DFT results

compound & symmetry & functional & formation energy [eV atom⁻¹] \\
\hline
NaAlGeSe4 & I222 & r2SCAN+rVV10 & -0.83 \\
Mg8Te7S & P-43m & r2SCAN+rVV10 & -1.09 \\